First-principles data

With phonons alone in r2SCAN, at 300 K, we obtain for ZnPt<sub>2</sub>Li [#123] a r2SCAN electron mean free path at 300 K of 32.5 nm.
Calculations on SnInBa [#186] with phonons alone in r2SCAN, at 300 K yield a r2SCAN electron mean free path at 300 K of 4.8 nm.
With phonons alone in r2SCAN, at 300 K, we obtain for Ga<sub>5</sub>ZnZr<sub>2</sub> [#139] a r2SCAN electron mean free path at 300 K of 10.3 nm.
With phonons alone in r2SCAN, at 300 K, we obtain for NiAs-type NiPo a r2SCAN electron mean free path at 300 K of 7.7 nm.
Calculations on AlGaLa [#187] with phonons alone in r2SCAN, at 300 K yield a r2SCAN electron mean free path at 300 K of 4.8 nm.
With phonons alone in r2SCAN, at 300 K, we obtain for Ir<sub>3</sub>Sc<sub>3</sub>SiP<sub>2</sub> [#189] a r2SCAN electron mean free path at 300 K of 4.8 nm.
Calculations on NiLaGeH [#129] with phonons alone in r2SCAN, at 300 K yield a r2SCAN electron mean free path at 300 K of 3.3 nm.
With phonons alone in r2SCAN, at 300 K, we obtain for ReMoTa<sub>2</sub> [#225] a r2SCAN electron mean free path at 300 K of 20.0 nm.